Crystal & Space group & Functional & Remark & Enthalpy of mixing ΔH_mix from the Pnma end members BaMgSi and BaMgGe [meV per atom] \\
\hline
orthorhombic Ba2Mg2SiGe & Pmc2_1 & HSE & doubtful: it includes the strain energy of another functional's geometry & 0.010 \\